Relaxed structures from a DFT study of Be on Ga's site at the As core of the Lomer edge dislocation in GaAs (F-43m)

They can include metastable forms and reference structures, such as a clean host or a free molecule. Learned potentials proposed many of the starting structures, and made any amorphous part.

The defect in the dipole's cell (As280BeGa279, charge -1), relaxed in r2SCAN:
560
Lattice="19.9079 -20.1493 -2.0116 19.9108 20.1493 1.9971 0 0 16.0337" pbc="T T T"
Ga 19.94 -18.001 -0.007
As 22.038 -16.565 -0.009
As 18.063 -16.512 -0.007
Ga 20.433 -12.25 -0.007
Ga 24.428 -12.283 -0.009
Ga 16.534 -12.143 -0.001
As 26.509 -10.883 -0.01
As 18.525 -10.756 -0.006
As 22.449 -10.812 -0.009
As 10.615 -10.689 -0.003
As 14.614 -10.701 0.004
Ga 8.634 -6.682 -0.001
Ga 12.596 -6.681 -0.003
Ga 16.494 -6.57 -0.005
Ga 20.367 -6.476 -0.008
Ga 24.379 -6.466 -0.01
Ga 28.47 -6.374 -0.011
Ga 32.581 -6.375 -0.012
As 10.614 -5.365 -0.004
As 6.729 -5.227 -0.003
As 14.501 -5.228 -0.005
As 18.352 -5.041 -0.008
As 22.318 -5.028 -0.009
As 26.358 -4.972 -0.011
As 34.692 -4.972 -0.013
As 30.525 -4.851 -0.012
Ga 9.398 -1.24 -0.004
Ga 11.833 -1.24 -0.004
Ga 5.55 -0.824 -0.002
Ga 15.68 -0.824 -0.007
Ga 1.535 -0.743 -0.001
Ga 19.696 -0.743 -0.007
Ga 23.736 -0.695 -0.008
Ga 37.315 -0.695 -0.013
Ga 27.834 -0.601 -0.006
Ga 33.217 -0.601 -0.008
Ga 12.614 -12.029 0.05
As 19.55 -19.405 1.997
Ga 18.265 -15.093 1.997
Ga 22.246 -15.14 1.996
As 20.314 -13.675 1.996
As 24.34 -13.737 1.995
As 16.447 -13.521 1.998
Ga 18.526 -9.362 1.997
Ga 22.453 -9.366 1.995
Ga 26.5 -9.392 1.994
Ga 30.525 -9.4 1.992
Ga 10.615 -9.349 2
Ga 14.622 -9.345 1.998
As 8.609 -8.024 2.001
As 12.621 -8.023 1.999
As 16.572 -7.939 1.998
As 20.468 -7.901 1.996
As 24.463 -7.928 1.994
As 28.511 -7.873 1.993
Ga 10.615 -4.033 2
Ga 6.845 -3.867 2.001
Ga 14.386 -3.867 1.999
Ga 18.161 -3.628 1.997
Ga 22.134 -3.595 1.995
Ga 26.228 -3.513 1.993
Ga 34.823 -3.514 1.991
Ga 30.526 -3.353 1.992
As 8.791 -2.513 2
As 12.44 -2.515 2
As 5.12 -2.217 2.003
As 16.11 -2.216 1.998
As 20.049 -2.15 1.997
As 24.062 -2.117 1.995
As 36.988 -2.117 1.991
As 28.228 -2.017 1.994
As 32.823 -2.017 1.992
Ga 8.179 1.909 2.002
Ga 13.052 1.909 1.999
Ga 4.048 2.098 2.004
Ga 17.184 2.098 1.997
Ga 21.2 2.148 1.997
Ga 25.147 2.213 1.997
Ga 35.905 2.213 1.992
Ga 28.83 2.736 2.004
Ga 32.22 2.736 2.003
As 10.616 3.107 2
As 6.237 3.467 2.002
As 14.995 3.467 1.999
As 19.102 3.584 1.997
As 23.077 3.636 1.997
As 26.777 3.941 2.003
As 34.274 3.941 2.001
Ga 8.599 7.72 2.001
Ga 12.635 7.719 1.999
Ga 16.713 7.866 1.998
Ga 20.709 7.899 1.998
Ga 24.607 8.006 2
Ga 28.528 8.12 2.05
As 10.617 9.244 2
As 14.632 9.266 1.999
As 18.692 9.336 1.998
As 22.617 9.393 1.996
As 26.527 9.447 2.005
Ga 24.647 13.579 1.996
Ga 16.763 13.683 1.998
Ga 20.774 13.672 1.997
As 18.823 15.122 1.997
As 22.789 15.108 1.996
As 30.525 4.363 2.131
Ga 12.614 -12.028 3.948
Ga 19.941 -18.001 4
As 22.038 -16.565 4
As 18.064 -16.512 4
Ga 20.433 -12.25 3.999
Ga 24.428 -12.283 3.998
Ga 16.535 -12.142 3.997
As 26.509 -10.883 3.998
As 18.525 -10.756 4.001
As 22.449 -10.813 3.999
As 10.615 -10.688 4.004
As 14.615 -10.701 3.993
Ga 8.634 -6.682 4.003
Ga 12.596 -6.681 4.001
Ga 16.494 -6.57 4.002
Ga 20.367 -6.476 4
Ga 24.38 -6.465 3.998
Ga 28.47 -6.374 3.997
Ga 32.58 -6.374 3.996
As 10.614 -5.365 4.004
As 6.729 -5.227 4.005
As 14.502 -5.228 4.003
As 18.352 -5.041 4.001
As 22.318 -5.028 4
As 26.359 -4.971 3.998
As 34.691 -4.972 3.996
As 30.525 -4.85 3.997
Ga 9.398 -1.239 4.004
Ga 11.833 -1.24 4.004
Ga 5.55 -0.824 4.007
Ga 15.68 -0.824 4.002
Ga 1.535 -0.743 4.008
Ga 19.696 -0.743 4.001
Ga 23.737 -0.694 3.999
Ga 37.314 -0.694 3.995
Ga 27.837 -0.605 3.998
Ga 33.215 -0.605 3.996
As 7.748 0.528 4.006
As 13.482 0.528 4.003
As 3.674 0.693 4.008
As 17.556 0.694 4.001
As 21.59 0.744 4
As 25.63 0.818 4
As 35.422 0.819 3.994
As 29.284 1.359 3.998
As 31.768 1.36 3.997
Ga 10.616 4.634 4.004
Ga 6.398 4.911 4.006
Ga 14.835 4.91 4.003
Ga 18.895 5.009 4.001
Ga 22.876 5.056 4
Ga 26.744 5.343 3.998
Ga 34.31 5.342 3.996
Be 30.526 5.552 3.999
As 8.579 6.214 4.005
As 12.653 6.214 4.003
As 16.8 6.412 4.002
As 20.827 6.474 4.001
As 24.694 6.627 3.999
As 28.678 6.733 3.999
As 32.374 6.733 3.997
Ga 14.642 10.757 4.003
Ga 18.689 10.782 4.002
Ga 22.615 10.787 4
Ga 26.52 10.803 3.999
As 16.678 12.221 4.003
As 20.673 12.248 4.001
As 24.569 12.21 3.999
As 12.63 12.276 4.004
Ga 22.981 16.521 4
Ga 19.008 16.554 4.002
As 21.092 17.999 4.001
As 30.525 4.364 5.864
Ga 28.526 8.122 5.947
As 19.55 -19.405 6.005
Ga 18.282 -15.095 6.003
Ga 22.252 -15.141 6.004
As 20.323 -13.673 6.004
As 24.343 -13.737 6.003
As 16.469 -13.519 6.004
Ga 14.615 -9.352 5.994
Ga 18.525 -9.363 6.004
Ga 22.452 -9.366 6.003
Ga 26.5 -9.392 6.002
Ga 30.525 -9.4 6.001
Ga 10.615 -9.345 5.999
As 8.609 -8.022 6.008
As 12.621 -8.022 6.006
As 16.567 -7.944 6.003
As 20.467 -7.901 6.004
As 24.463 -7.928 6.002
As 28.511 -7.873 6.001
Ga 10.615 -4.033 6.008
Ga 6.845 -3.867 6.009
Ga 14.386 -3.867 6.007
Ga 18.161 -3.628 6.005
Ga 22.134 -3.595 6.004
Ga 26.228 -3.513 6.002
Ga 34.823 -3.513 6
Ga 30.526 -3.353 6.001
As 8.791 -2.514 6.008
As 12.44 -2.515 6.009
As 5.12 -2.217 6.011
As 16.11 -2.216 6.006
As 20.049 -2.15 6.005
As 24.062 -2.117 6.003
As 36.988 -2.117 5.998
As 28.228 -2.017 6.001
As 32.823 -2.017 5.999
Ga 8.18 1.909 6.01
Ga 13.052 1.909 6.007
Ga 4.048 2.098 6.012
Ga 17.184 2.098 6.005
Ga 21.2 2.148 6.004
Ga 25.146 2.213 6.002
Ga 35.906 2.213 5.997
Ga 28.83 2.737 5.991
Ga 32.22 2.737 5.991
As 10.616 3.107 6.008
As 6.237 3.467 6.01
As 14.995 3.467 6.007
As 19.102 3.584 6.006
As 23.077 3.636 6.004
As 26.777 3.941 5.994
As 34.274 3.94 5.992
Ga 8.599 7.72 6.009
Ga 12.634 7.719 6.008
Ga 16.713 7.866 6.006
Ga 20.709 7.899 6.004
Ga 24.607 8.006 5.998
As 10.617 9.244 6.008
As 14.632 9.266 6.007
As 18.692 9.336 6.006
As 22.616 9.393 6.003
As 26.525 9.449 5.994
Ga 24.647 13.579 6.003
Ga 16.762 13.683 6.007
Ga 20.774 13.672 6.005
As 18.823 15.122 6.006
As 22.789 15.108 6.005
Ga 30.525 5.544 7.938
Ga 19.943 -18.003 8.009
As 22.04 -16.566 8.008
As 18.067 -16.511 8.008
Ga 24.429 -12.283 8.007
Ga 20.435 -12.25 8.008
Ga 16.539 -12.144 8.008
Ga 12.624 -11.992 8.001
As 26.51 -10.883 8.006
As 18.527 -10.755 8.01
As 22.451 -10.812 8.007
As 10.615 -10.676 8.011
As 14.63 -10.684 8.008
Ga 8.634 -6.682 8.012
Ga 12.597 -6.681 8.01
Ga 16.492 -6.573 8.008
Ga 20.367 -6.477 8.008
Ga 24.379 -6.466 8.007
Ga 28.47 -6.374 8.006
Ga 32.581 -6.375 8.005
As 10.614 -5.365 8.012
As 6.729 -5.228 8.013
As 14.502 -5.228 8.011
As 18.351 -5.043 8.008
As 22.318 -5.028 8.008
As 26.358 -4.972 8.006
As 34.692 -4.972 8.004
As 30.525 -4.851 8.005
Ga 9.398 -1.24 8.013
Ga 11.833 -1.241 8.013
Ga 5.55 -0.824 8.015
Ga 15.68 -0.824 8.01
Ga 1.536 -0.743 8.016
Ga 19.696 -0.743 8.009
Ga 23.735 -0.695 8.007
Ga 37.315 -0.695 8.002
Ga 27.833 -0.6 8
Ga 33.218 -0.601 7.999
As 7.748 0.528 8.014
As 13.482 0.528 8.011
As 3.675 0.693 8.016
As 17.556 0.694 8.009
As 21.589 0.744 8.008
As 25.628 0.819 8.007
As 35.424 0.82 8.001
As 29.285 1.371 7.991
As 31.766 1.37 7.99
Ga 10.616 4.633 8.012
Ga 6.4 4.911 8.014
Ga 14.833 4.91 8.011
Ga 18.889 5.008 8.009
Ga 22.859 5.054 8.007
Ga 26.692 5.309 7.998
Ga 34.359 5.309 7.996
As 8.58 6.214 8.013
As 12.652 6.214 8.012
As 16.797 6.412 8.011
As 20.818 6.476 8.009
As 24.671 6.63 8.005
As 28.529 6.835 7.993
As 32.522 6.835 7.991
Ga 14.642 10.757 8.011
Ga 18.69 10.782 8.01
Ga 22.616 10.786 8.007
Ga 26.526 10.798 7.996
As 16.678 12.221 8.011
As 20.674 12.248 8.009
As 24.573 12.206 8.004
As 12.63 12.276 8.012
Ga 22.981 16.521 8.009
Ga 19.008 16.554 8.01
As 21.092 17.999 8.009
As 19.551 -19.405 10.013
Ga 18.284 -15.096 10.013
Ga 22.253 -15.141 10.012
As 20.324 -13.673 10.013
As 24.344 -13.737 10.011
As 16.471 -13.519 10.015
Ga 18.527 -9.363 10.014
Ga 22.453 -9.366 10.012
Ga 26.5 -9.392 10.011
Ga 30.525 -9.4 10.01
Ga 10.615 -9.341 10.017
Ga 14.621 -9.343 10.015
As 8.608 -8.021 10.018
As 12.622 -8.02 10.016
As 16.572 -7.939 10.015
As 20.468 -7.901 10.013
As 24.463 -7.927 10.011
As 28.511 -7.873 10.01
Ga 10.615 -4.034 10.017
Ga 6.845 -3.867 10.018
Ga 14.386 -3.868 10.016
Ga 18.16 -3.63 10.013
Ga 22.134 -3.595 10.012
Ga 26.228 -3.512 10.009
Ga 34.823 -3.512 10.007
Ga 30.526 -3.353 10.009
As 8.791 -2.514 10.017
As 12.44 -2.516 10.017
As 5.12 -2.217 10.019
As 16.11 -2.217 10.014
As 20.048 -2.152 10.013
As 24.061 -2.116 10.011
As 36.989 -2.116 10.007
As 28.229 -2.012 10.006
As 32.822 -2.013 10.004
Ga 8.18 1.909 10.018
Ga 13.052 1.909 10.015
Ga 4.049 2.098 10.02
Ga 17.183 2.098 10.013
Ga 21.198 2.146 10.012
Ga 25.138 2.209 10.011
Ga 35.913 2.209 10.005
Ga 28.799 2.69 10.007
Ga 32.252 2.69 10.005
As 10.616 3.107 10.017
As 6.237 3.467 10.018
As 14.994 3.467 10.015
As 19.1 3.584 10.014
As 23.073 3.637 10.013
As 26.773 3.938 10.008
As 34.277 3.938 10.006
As 30.525 4.292 9.989
Ga 8.599 7.72 10.017
Ga 12.634 7.719 10.016
Ga 16.712 7.866 10.015
Ga 20.707 7.899 10.013
Ga 24.602 8.005 10.01
Ga 28.517 8.157 10
As 10.617 9.244 10.017
As 14.631 9.266 10.016
As 18.69 9.337 10.015
As 22.614 9.394 10.012
As 26.511 9.464 10.009
Ga 24.649 13.576 10.009
Ga 16.763 13.683 10.015
Ga 20.774 13.672 10.014
As 18.824 15.122 10.014
As 22.79 15.106 10.012
Ga 19.943 -18.003 12.018
As 22.04 -16.566 12.017
As 18.067 -16.511 12.018
Ga 24.429 -12.283 12.016
Ga 20.435 -12.25 12.018
Ga 16.538 -12.144 12.021
Ga 12.624 -11.993 12.031
As 26.51 -10.883 12.015
As 18.527 -10.755 12.019
As 22.45 -10.812 12.016
As 10.615 -10.677 12.023
As 14.63 -10.685 12.022
Ga 8.634 -6.682 12.024
Ga 12.597 -6.681 12.022
Ga 16.492 -6.574 12.023
Ga 20.367 -6.477 12.017
Ga 24.38 -6.464 12.015
Ga 28.47 -6.373 12.014
Ga 32.581 -6.374 12.013
As 10.615 -5.365 12.022
As 6.729 -5.228 12.023
As 14.502 -5.228 12.021
As 18.351 -5.043 12.019
As 22.318 -5.027 12.016
As 26.359 -4.969 12.014
As 34.69 -4.97 12.012
As 30.525 -4.85 12.013
Ga 9.398 -1.24 12.021
Ga 11.834 -1.241 12.021
Ga 5.55 -0.825 12.024
Ga 15.68 -0.824 12.018
Ga 1.536 -0.744 12.024
Ga 19.695 -0.744 12.017
Ga 23.734 -0.696 12.016
Ga 37.316 -0.696 12.011
Ga 27.828 -0.612 12.015
Ga 33.223 -0.612 12.012
As 7.748 0.528 12.023
As 13.482 0.528 12.019
As 3.675 0.693 12.024
As 17.556 0.693 12.018
As 21.589 0.744 12.017
As 25.627 0.819 12.017
As 35.424 0.82 12.011
As 29.283 1.354 12.014
As 31.768 1.354 12.013
Ga 10.616 4.633 12.021
Ga 6.4 4.91 12.023
Ga 14.833 4.91 12.02
Ga 18.888 5.008 12.018
Ga 22.857 5.053 12.017
Ga 26.685 5.304 12.015
Ga 34.366 5.305 12.013
Ga 30.526 5.571 12.013
As 8.58 6.214 12.022
As 12.652 6.214 12.02
As 16.797 6.412 12.019
As 20.817 6.476 12.018
As 24.669 6.631 12.016
As 28.519 6.837 12.015
As 32.532 6.837 12.013
Ga 14.642 10.757 12.02
Ga 18.689 10.783 12.019
Ga 22.615 10.787 12.017
Ga 26.52 10.806 12.016
As 16.678 12.221 12.02
As 20.673 12.248 12.018
As 24.569 12.211 12.016
As 12.63 12.276 12.021
Ga 22.982 16.519 12.017
Ga 19.008 16.554 12.019
As 21.093 17.998 12.017
As 19.55 -19.405 14.023
Ga 18.282 -15.095 14.024
Ga 22.252 -15.141 14.021
As 20.323 -13.673 14.022
As 24.343 -13.737 14.02
As 16.469 -13.519 14.026
Ga 14.614 -9.352 14.036
Ga 18.525 -9.363 14.024
Ga 22.452 -9.366 14.02
Ga 26.5 -9.392 14.019
Ga 30.525 -9.4 14.018
Ga 10.615 -9.345 14.036
As 8.609 -8.023 14.028
As 12.62 -8.022 14.026
As 16.567 -7.944 14.027
As 20.467 -7.901 14.021
As 24.463 -7.927 14.019
As 28.511 -7.873 14.018
Ga 10.615 -4.033 14.026
Ga 6.845 -3.867 14.027
Ga 14.386 -3.867 14.025
Ga 18.161 -3.628 14.022
Ga 22.134 -3.595 14.021
Ga 26.228 -3.512 14.02
Ga 34.823 -3.512 14.018
Ga 30.526 -3.353 14.018
As 8.791 -2.514 14.025
As 12.439 -2.515 14.026
As 5.12 -2.217 14.028
As 16.11 -2.216 14.023
As 20.049 -2.15 14.022
As 24.061 -2.116 14.021
As 36.988 -2.116 14.016
As 28.229 -2.013 14.022
As 32.822 -2.013 14.02
Ga 8.18 1.909 14.027
Ga 13.052 1.909 14.024
Ga 4.049 2.098 14.029
Ga 17.183 2.098 14.022
Ga 21.198 2.146 14.021
Ga 25.139 2.209 14.023
Ga 35.913 2.209 14.017
Ga 28.8 2.691 14.022
Ga 32.252 2.69 14.021
As 10.616 3.107 14.025
As 6.237 3.467 14.027
As 14.994 3.467 14.024
As 19.101 3.584 14.022
As 23.073 3.637 14.022
As 26.774 3.938 14.023
As 34.277 3.938 14.02
As 30.526 4.292 14.038
Ga 8.599 7.72 14.026
Ga 12.634 7.719 14.025
Ga 16.712 7.866 14.023
Ga 20.707 7.899 14.023
Ga 24.602 8.004 14.023
Ga 28.517 8.156 14.031
As 10.617 9.244 14.025
As 14.631 9.266 14.024
As 18.691 9.336 14.023
As 22.614 9.394 14.021
As 26.511 9.464 14.023
Ga 24.649 13.576 14.023
Ga 16.762 13.684 14.024
Ga 20.774 13.672 14.023
As 18.823 15.122 14.023
As 22.79 15.106 14.023
As 7.748 0.528 16.031
As 13.482 0.528 16.028
As 3.674 0.693 16.033
As 17.556 0.694 16.026
As 21.589 0.745 16.026
As 25.628 0.819 16.027
As 35.423 0.82 16.021
As 29.285 1.37 16.037
As 31.766 1.37 16.036
Ga 10.616 4.633 16.029
Ga 6.399 4.911 16.031
Ga 14.833 4.91 16.028
Ga 18.889 5.008 16.027
Ga 22.86 5.054 16.028
Ga 26.693 5.309 16.033
Ga 34.359 5.309 16.03
As 8.58 6.214 16.03
As 12.652 6.213 16.029
As 16.797 6.412 16.028
As 20.818 6.476 16.027
As 24.672 6.63 16.027
As 28.53 6.834 16.038
As 32.522 6.834 16.035
Ga 14.642 10.757 16.028
Ga 18.69 10.783 16.028
Ga 22.616 10.786 16.027
Ga 26.526 10.797 16.037
As 16.678 12.221 16.028
As 20.674 12.248 16.026
As 24.574 12.205 16.028
As 12.63 12.276 16.029
Ga 22.981 16.521 16.026
Ga 19.008 16.554 16.027
As 21.092 17.999 16.026
Ga 30.526 5.54 16.091
